Simulation summary

AlSb (21-30) (No. 186) / r2SCAN / E_surf: 0.69 J/m²
Li16Zn8Ge8O33 (No. 1) / r2SCAN / shear modulus G: 42 GPa / E-modulus: 109 GPa
Ru7Sr4Sb8 (No. 12) / SCAN / magnetic moment: 0.00 μB/atom
La2Ru3Ge3 (P4/nmm) / r2SCAN / magnetic moment: 0.00 μB/atom
Re4TcC3 (P3m1) / r2SCAN / average volume per atom: 11.1 Å3/atom
Hf8In2Al2N5 (P-3m1) / r2SCAN / magnetic moment: 0.00 μB/atom
TiN / LDA / heat of formation: -2.15 eV atom⁻¹ [measured: formation enthalpy -334.4 kJ/mol, or -1.733 eV/atom (298 K)]
ramsdellite-type TiO2 (010) / r2SCAN / E_surf: 0.65 J/m² [measured: TiO2 (rutile, P42/mnm): mean surface energy 2.2 J/m² (calorimetry)]
Nd2Pd2Pb (P4/mbm) / r2SCAN (remark: 4f moments left out) / magnetic moment: 0.00 μB/atom
MgRbP (No. 129) / the study of doping limits (r2SCAN, against HSE06's band edges) / p-type doping limit above the VBM: -0.27 eV / n-type doping limit (E_CBM − EF): 0.05 eV / higher of the two doping limits, each measured into the gap from its band edge: 0.05 eV
Ti3WGe4Sb4 (P4mm) / r2SCAN / magnetic moment: 0.00 μB/atom
OsGe2 (No. 12) / r2SCAN+rVV10 / computed band gap: 0.00 eV